First-principles data

monoclinic ordered TiSnS₂.₅Se₁.₅ in No. 6 was studied in LDA, where its DOS near EF (about ±0.4 eV) equals 0.295 states/eV per atom. L21 Co₂FeGe was studied in r2SCAN, where its Fermi velocity averaged over the Fermi surface equals 9.729 10⁵ m/s and its highest spin moment of any atom equals 3.104 μB. trigonal ordered Sc₀.₅In₀.₂₅Al₀.₂₅N in No. 156 was studied in PET-OMAD-S (machine-learned potential), where its ΔHf equals -1.20 eV atom⁻¹. Within GW (G₀W₀@LDA), 1T-stannic sulfide is found to have a computed Eg^dir of 2.538 eV. In the lab, SnS2 (P-3m1) shows a smallest direct gap of 2.88 eV (CdI2 type, single crystal, forbidden direct transitions, optical absorption). Within PBE+D3(BJ), MoReS2Te2 in P3m1 (-0.8% uniaxial strain along [0001]) is found to have an atomic volume of 19.9 Å^3/atom. Cu2ZrWO6 in R-3 was studied in PBEsol (remark: doubtful), where its harmonic mean of the directional hole effective masses equals 2.227 m_0. Within LDA, tetragonal TaAlPb₂O₆ in No. 123 is found to have a density of 10.02 g/cm³, an average nearest-neighbor distance ⟨dNN⟩ of 2.065 Å, an a-axis lattice constant of 3.919 Å, a c lattice constant of 7.749 Å and a ⟨dNN⟩ (Al site, 6-fold coordination) of 1.940 Å. Within GFN1-xTB (tight binding), Ge5Si in P3m1 is found to have a lowest zone-center optical phonon frequency (negative if imaginary) of 48.45 cm⁻¹. Au3Li in Pm-3m was studied in r2SCAN (remark: doubtful), where its DOS near EF (about ±0.2 eV) equals 0.259 states/eV per atom. Within PBEsol, monoclinic ordered Si₁.₅Ge₁.₅N₄ in No. 9 (+5.4% shear strain between [001] and [010]) is found to have an average nearest-neighbor distance ⟨dNN⟩ of 1.756 Å, a minimum first-shell distance around Si of 1.703 Å and a largest Si–ligand distance in the first coordination shell of 1.780 Å. Within PW91, beta-MnO2 in P42/mnm (-1.2% biaxial strain in the (001) plane) is found to have a total magnetic moment per atom of 0.00 μB per atom. face-centered cubic palladium was studied in PBE, where its compression modulus equals 168 GPa. In experiments on it, the bulk modulus is 190.9 GPa (fcc).